GLLB-SC gives cubic CuCo4AlSe8 (space group F-43m) an electron effective mass of 0.41 mₑ.
mBJ predicts that monoclinic ordered Ga0.2Al0.8As (space group Cm) (-3% strain along the [001] axis, no transverse cell relaxation) (remark: doubtful) has an electron effective mass of 0.36 mₑ.
LDA gives orthorhombic ordered Mg0.75Hg0.25F2 (space group Pmmm) an electron effective mass of 0.64 mₑ.
r2SCAN+rVV10 predicts that tetragonal HfGeO4 (space group P-4m2) has an electron effective mass of 0.28 mₑ.
PBEsol predicts that monoclinic AuBiCl4 (space group C2/m) has an electron effective mass of 0.69 mₑ.
PBE predicts that trigonal Mg4Sb2O9 (space group P-3c1) has an electron effective mass of 0.34 mₑ.
PBEsol gives monoclinic Cd3ZnS2Se2 (space group Pm) ((001)-plane biaxial strain: -1.2%) an electron effective mass of 0.09 mₑ.
PBEsol gives orthorhombic SnGeSi4 (space group C222) (remark: doubtful: the gap is so narrow that the bands may be inverted) an electron effective mass of 0.27 mₑ.
LDA gives Al2TaNbO8 (space group Cm) (remark: doubtful) an electron effective mass of 2.71 mₑ.
rev-vdW-DF2 gives tetragonal Sr2TiSnO6 (space group I4/m) (+3% strain applied along the [001] axis) an electron effective mass of 0.53 mₑ.
PBEsol gives monoclinic TaNbO5 (space group P2/m) ((100)-plane biaxial strain: +1%) (remark: doubtful) an electron effective mass of 0.63 mₑ.
PBE predicts that wurtzite SiC (biaxially strained by +1.5% in the (0001) plane, cell otherwise fixed) has an electron effective mass of 0.37 mₑ. When unstrained SiC (α, P63mc) is measured, the electron mass is 0.6 m_e (averaged effective mass).